{"compound": "(001)-oriented tetragonal SrTiO3 with a clean TiO2-terminated surface", "system": "etch step *OH + *OH → *O + H2O(g) (H2O forming from OH and a neighbouring OH; once the site has reacted with 2 HBr), 1.21 nm² cell", "method": "RPBE//r2SCAN+rVV10", "remark": "not checked against measurements; a better way to the gas may need less", "ΔE_des of the gaseous product [eV]": 0.40}
{"compound": "2H-AlN", "system": "V_Al, charge -1, spin 1, about Cs symmetry, nucleus: Al with 4 N at 1.87 to 1.90 Å, 1.87 Å from the atom with the most spin", "method": "r2SCAN on HSE06 geometries", "remark": "the isotropic part lacks core polarization", "isotropic hyperfine parameter a for ²⁷Al [MHz]": -13.1, "b(²⁷Al) = (A∥ − A_iso)/2 [MHz]": 0.36}
{"compound": "AlCl3 adsorbed on Al/Co-terminated CoAl(110)", "method": "optB88-vdW//rev-vdW-DF2", "remark": "the same calculation in rev-vdW-DF2 missed its lab check on binding energies; some starts fell apart, so it may be short-lived", "Gibbs adsorption energy within the harmonic approximation at 200 °C and 10 Pa [eV]": -0.73, "Gibbs adsorption energy within the harmonic approximation at 300 °C and 10 Pa [eV]": -0.49, "Gibbs adsorption energy within the harmonic approximation at 400 °C and 10 Pa [eV]": -0.25}
{"compound": "polar orthorhombic (Pca21) ZrO2 with Ce on 6.25% of the cation sites", "system": "(001) film at -1% biaxial strain, one quasi-random Zr30Ce2O64 cell, lowest unconstrained path found for polarization reversal in 32 formula units", "method": "r2SCAN+rVV10", "remark": "not checked against measurements", "energy barrier to polarisation reversal, ΔEb [meV per formula unit]": 31.7}
{"compound": "aqueous-phase scission of the silicon–oxygen bond in Si(OH)2F-OSiH3 (a molecular model for SiO2) by NH3", "system": "3 further explicit waters, etchant at 1 mol/L, associative path", "method": "B3LYP-D4/C-PCM", "remark": "this method missed its lab check", "ΔG at 25 °C from the lower to the upper of the two points defining the ωB97M-V barrier [kJ/mol]": 101.5}
{"compound": "low-density amorphous InGaZnO4 (4.75 g/cm³)", "system": "Zn atom (bonded to 4 O; 3.76 Å from the defect) at an O vacancy (charge 0; the missing O was bonded to 2 In and 1 Ga; nearest metals Ga at 1.4 Å, In at 1.7 Å, In at 2.3 Å, Ga at 3.3 Å and Zn at 3.8 Å)", "method": "r2SCAN", "remark": "such values missed their lab check; a learned potential made the glass", "⁶⁷Zn C_Q [MHz]": -26.8, "asymmetry parameter η of the electric field gradient tensor": 0.61}
{"compound": "AlMe2Cl adsorbed on α-cristobalite SiO2(101) with 4.9 Si-CH3 per nm²", "system": "coverage 0.61 per nm², intact", "method": "RPA+rSE@PBEsol//r2SCAN+rVV10", "remark": "not checked against measurements; counts from the monomer, though the vapour can be largely dimers", "adsorption energy (negative if bound) [eV]": -0.45}
{"compound": "otherwise hydrogen-covered, 2×1-reconstructed (001) surface of silicon", "system": "reaction CH2CH(CH3)2* → H* + CH2C(CH3)2(g) (β-hydride elimination; the group's β H atom goes to the Si atom that bore the alkyl) at the two atoms of one dimer (Si-CH2CH(CH3)2 and Si-H), 2.36 nm² cell", "method": "r2SCAN+rVV10", "TS bond length of the new H-Si bond [angstrom]": 1.59, "saddle-point distance R(C···H) of the bond broken in the reaction [angstrom]": 2.03, "Si-C distance at the transition state (a bond that the reaction breaks, shorter of two) [Å]": 2.07, "Si-C distance at the transition state (a bond that the reaction breaks, longer of two) [Å]": 2.49, "transition-state ν_imag (lower bound) [cm^-1]": 363}
{"compound": "TiSi", "space_group": "#62", "system": "(011) surface plane, outer planes as cut: Ti2/Ti2/Si2/Si2 at depths of 0.0/0.7/1.5/2.1 Å, axes: 6.5 × 3.6 × 5.0 Å", "method": "r2SCAN+rVV10//rev-vdW-DF2", "remark": "not checked against measurements", "specific surface energy (at mid-range chemical potentials) [J/m²]": 3.3}
{"compound": "monoclinic HfO2", "space_group": "#14", "system": "(F_O–H_i) defect complex, in its lowest form at each charge", "method": "r2SCAN", "remark": "its two charges lie on unlike sites or axes; one charge would lose its carrier to a band; not checked against measurements", "charge-state transition level (0/2−) referenced to the VBM [eV]": 4.72, "pressure derivative of the (0/-2) level position above the valence-band maximum [meV/GPa]": 18, "d[EC − ε(0/-2)]/dP [meV/GPa]": -13}
{"compound": "Ru", "space_group": "#194", "system": "Ni_Ru at the prismatic ⟨a⟩ edge dislocation, Burgers vector 1/3⟨11-20⟩, line along [0001], glide plane (1-100), one defect per 8.5 Å of line", "method": "RPBE on PBEsol geometries", "remark": "the same calculation in r2SCAN missed its lab check in other metals", "Eb to the dislocation, positive if attractive [eV]": 0.60}
{"compound": "O-site vacancy in amorphous quaternary In–Ga–Zn–O, In:Ga:Zn = 1:3:6", "system": "mean over samples", "method": "HISS", "remark": "a learned potential made the glass; not checked against measurements", "long-range Em from the lowest-energy site in the +2 charge state [eV]": 1.76}
{"compound": "Rh2Al9", "space_group": "#14", "system": "r2SCAN structure, axes a < b < c", "method": "LAK", "average Fermi velocity [×10⁵ m/s]": 6.42}
{"compound": "gas-phase electron-impact dissociative ionization e + TeCl(NH2) → TeCl⁺ + NH2 + 2e", "method": "CCSD(T)//ωB97X-D3(BJ)", "remark": "not checked against measurements", "thermodynamic threshold energy at 0 K [eV]": 11.20}
{"compound": "a-In–Ga–Zn–O with cation ratio In:Ga:Zn = 2:2:1", "system": "O atom (bonded to 2 In, 1 Ga and 1 Zn at 1.88 to 2.25 Å), defect-free, quenched sample 2", "method": "HSE06 on r2SCAN geometries", "remark": "such values missed their lab check; a learned potential made the glass", "C_Q(¹⁷O) [MHz]": 1.59}
{"compound": "amorphous In-Ga-Zn oxide (In:Ga:Zn = 3:2:1)", "system": "O atom (bonded to 2 In, 1 Ga and 1 Zn at 2.05 to 2.26 Å), defect-free, quenched sample 1", "method": "r2SCAN", "remark": "such values missed their lab check; a learned potential made the glass", "C_Q(¹⁷O) [MHz]": -2.63, "asymmetry parameter η of the electric field gradient tensor": 0.52}